| crystal | space group | method | result |
|---|---|---|---|
| Cs2 F10 H4 V1 | P2<sub>1</sub>/c | r²SCAN+U | mean Bader basin volume (Cs) 34.8 Å³; mean Bader basin volume (V) 6.4 Å³; mean Bader basin volume (H) 1.0 Å³; mean Bader basin volume (F) 16.7 Å³ |
| Al1 Cu14 Si1 | Amm2 | r2SCAN | mean Bader basin volume (Cu) 11.8 Å³; mean Bader basin volume (Al) 6.2 Å³; mean Bader basin volume (Si) 14.8 Å³ |
| Al3 B2 Fe5 | P4/mbm | r2SCAN | mean Bader basin volume (Fe) 13.7 Å³; mean Bader basin volume (Al) 6.5 Å³; mean Bader basin volume (B) 9.7 Å³ |
| NH<sub>4</sub>Sb(PO<sub>4</sub>)F·H<sub>2</sub>O | P-1 | r²SCAN+rVV10 | mean Bader basin volume (N) 17.2 Å³; mean Bader basin volume (H) 2.3 Å³; mean Bader basin volume (Sb) 20.3 Å³; mean Bader basin volume (P) 2.8 Å³; mean Bader basin volume (O) 16.6 Å³; mean Bader basin volume (F) 12.7 Å³ |
| Fe3 Ga1 Rh12 | P4/mmm | r2SCAN | mean Bader basin volume (Fe) 9.8 Å³; mean Bader basin volume (Rh) 14.7 Å³; mean Bader basin volume (Ga) 10.8 Å³ |
| Pd3AuO6 | Cmmm | r2SCAN | mean Bader basin volume (Pd) 13.0 Å³; mean Bader basin volume (Au) 15.6 Å³; mean Bader basin volume (O) 10.3 Å³ |
| rosiaite-type strontium metaantimonate | - | r2SCAN | mean Bader basin volume (Sr) 17.9 Å³; mean Bader basin volume (Sb) 9.1 Å³; mean Bader basin volume (O) 15.8 Å³ |
| K3YSb2O6 | P-3m1 | r2SCAN | mean Bader basin volume (K) 19.3 Å³; mean Bader basin volume (Y) 12.4 Å³; mean Bader basin volume (Sb) 26.3 Å³; mean Bader basin volume (O) 16.9 Å³ |
| Cl6 In3 Na1 Tl2 | C2/m | r²SCAN+rVV10 | mean Bader basin volume (Na) 9.2 Å³; mean Bader basin volume (Tl) 29.7 Å³; mean Bader basin volume (In) 28.7 Å³; mean Bader basin volume (Cl) 31.0 Å³ |
| Bi1 Pd1 Sb1 | Pmn2<sub>1</sub> | r²SCAN+rVV10 | mean Bader basin volume (Pd) 20.4 Å³; mean Bader basin volume (Bi) 27.8 Å³; mean Bader basin volume (Sb) 26.6 Å³ |
| N1 V1 W1 | P4/nmm | r2SCAN | mean Bader basin volume (V) 8.1 Å³; mean Bader basin volume (W) 15.7 Å³; mean Bader basin volume (N) 9.5 Å³ |
| Ag1 Rb1 S1 Te2 Zr1 | P2<sub>1</sub>/m | r²SCAN+rVV10 | mean Bader basin volume (Rb) 27.7 Å³; mean Bader basin volume (Ag) 20.8 Å³; mean Bader basin volume (Zr) 14.0 Å³; mean Bader basin volume (Te) 40.9 Å³; mean Bader basin volume (S) 28.4 Å³ |
| Cu3 Zn1 Zr2 | P6<sub>3</sub>/mmc | r2SCAN | mean Bader basin volume (Zr) 15.9 Å³; mean Bader basin volume (Cu) 15.1 Å³; mean Bader basin volume (Zn) 15.2 Å³ |
| Ag3 P1 Se4 | Pmn2<sub>1</sub> | r2SCAN | mean Bader basin volume (Ag) 22.0 Å³; mean Bader basin volume (P) 15.4 Å³; mean Bader basin volume (Se) 28.4 Å³ |
| Al1 O16 Rh3 Sr8 | I-42m | r2SCAN | mean Bader basin volume (Sr) 16.2 Å³; mean Bader basin volume (Al) 3.2 Å³; mean Bader basin volume (Rh) 10.3 Å³; mean Bader basin volume (O) 13.3 Å³ |
| Fr1 Gd1 Po3 Zn1 | Cmcm | r²SCAN+rVV10 | mean Bader basin volume (Fr) 44.3 Å³; mean Bader basin volume (Gd) 19.4 Å³; mean Bader basin volume (Zn) 18.3 Å³; mean Bader basin volume (Po) 50.6 Å³ |